Formula, System, Functional, Remark, "Log10 of the backward rate constant in s⁻¹ (300 °C, per site at unit coverages)"
"step SiHCl3* → SiHCl2* + Cl* on EtCp-precovered CoSi(100) (Co/Si termination, 1.9 EtCp nm⁻²)", supercell area of 1.56 nm², harmonic transition-state theory on RPBE//rev-vdW-DF2, DFT didn't follow the whole path, -0.4
dissociation of adsorbed HCOOH into adsorbed COOH and H on CO-precovered Rh(211) (9.4 CO per nm²), supercell area of 1.07 nm², harmonic transition-state theory on rev-vdW-DF2, "this method missed its lab check on clean surfaces' barriers; the layer rearranges into a higher form than its reference, and a lower one may exist; the barrier may be too high, as the path starts above the reactants' lowest state", 6.1
Mo(NH)(PF3)4* → Mo(PF3)4* + NH* on the Mo/N-terminated β-Mo2N(001) surface, -, harmonic transition-state theory on rev-vdW-DF2, this method missed its lab check on barriers; further bonds break past the saddle, 5.6
*CNH2 → *CNH + *H on the Si/Ti-terminated Ti5Si3(0001) facet, -, harmonic transition-state theory on RPBE//rev-vdW-DF2, "the program warned about an electronic state; an adsorbed atom has sunk below the surface; the barrier may be too low, as DFT didn't follow the whole path", -3.5